Computed values

r2SCAN+rVV10 run on 7-cation-layer free-standing (0001) slab of hexagonal wurtzite AlN (P63mc), 2×2 cell, 3 OH⁻ on the positive face and 3 H⁺ on the negative face, 1 Ga substituting Al per 33 Å² cell, dopants in the outermost cation layer of the negative face (remark: not checked against measurements) finished: mean effective co-ordination number of gallium = 4.0, mean Ga–ligand bond length = 1.931 Å, average atoms-in-molecules (AIM) charge on gallium = 1.62 e, mean change of the bond vectors well away from the dopants = 0.00 Å